DFT results

Formula, Symmetry, Theory, Result, expt.
Ge1 O4 Ru1, No. 14, DFT (r2SCAN), density ρ 6.61 g/cm^3; energy above the convex hull of competing phases 3 meV/atom; atomization energy per atom 5.09 eV/atom, -
hexagonal Laves phase zirconium dialuminide, -, DFT (r2SCAN), density ρ 4.57 g/cm^3; energy above the convex hull of competing phases -55 meV/atom; atomization energy per atom 4.90 eV/atom; density of states at the Fermi level 0.30 per eV per atom, density 4.561 g/cm³ (X-ray density)
Ba2 N5 P1 W1, No. 26, DFT (r2SCAN), density ρ 5.66 g/cm^3; energy above the convex hull of competing phases 55 meV/atom; atomization energy per atom 5.33 eV/atom, -
As2 Nb3 Rh2, No. 55, r2SCAN+rVV10, density ρ 9.39 g/cm^3; energy above the convex hull of competing phases 198 meV/atom; atomization energy per atom 5.95 eV/atom; density of states at the Fermi level 0.58 per eV per atom, -
Ag1 As5 Si3, No. 20, r2SCAN+rVV10, density ρ 4.79 g/cm^3; energy above the convex hull of competing phases 142 meV/atom; atomization energy per atom 3.61 eV/atom, -
Ag3 S4 V1, No. 215, DFT (r2SCAN), density ρ 3.89 g/cm^3; energy above the convex hull of competing phases 30 meV/atom, -
MgSbTe, Cm, r2SCAN+rVV10, density ρ 4.67 g/cm^3; energy above the convex hull of competing phases 18 meV/atom; atomization energy per atom 3.04 eV/atom; density of states at the Fermi level 0.07 per eV per atom, -
Cu2 Pt1 Si1, No. 62, DFT (r2SCAN), density ρ 10.97 g/cm^3; energy above the convex hull of competing phases 98 meV/atom; atomization energy per atom 4.78 eV/atom; density of states at the Fermi level 0.32 per eV per atom, -